Task: estimate the optB88-vdW result for VNb$_{2}$N$_{3}$ [R32] (+0.8% strain applied along the [1$\bar{1}$00] axis).
Answer: DOS within ~0.2 eV of E$_{F}$ 0.150 states/eV per atom

Task: estimate the LDA result for Al$_{4}$Co$_{6}$Rh$_{3}$Ag$_{3}$ [Cm] (remark: doubtful: it includes the strain energy of another functional's geometry).
Answer: ΔH$_{f}$ -0.15 eV per atom

Task: estimate the r²SCAN result for MoRuCu [I4mm].
Answer: ΔH$_{f}$ 0.16 eV per atom

Q: What does r²SCAN give for CdSnSi2O7 [C2]?
A: The calculated band-gap energy is 3.54 eV.

Q: What does GW (G0W0 from HSE06) give for Pb$_{2}$BaTe$_{3}$ [P$\bar{3}$m1] ((0001) plane strained biaxially by +1%, remaining dimensions unchanged)?
A: The calculated band-gap energy is 1.97 eV.

Task: estimate the r²SCAN+rVV10 result for Hf$_{3}$Sc$_{5}$As$_{8}$ [R$\bar{3}$m] (remark: doubtful: it includes the strain energy of another functional's geometry).
Answer: ΔH$_{f}$ -1.47 eV per atom

Task: estimate the r²SCAN+D3(BJ) result for TeAsBr [C2/m].
Answer: volume 28.6 Å³/atom

Task: estimate the PBEsol result for ZnAsP [C2] (on the lattice of HgAsP) (remark: doubtful).
Answer: DOS within ~0.2 eV of E$_{F}$ 0.328 states/eV per atom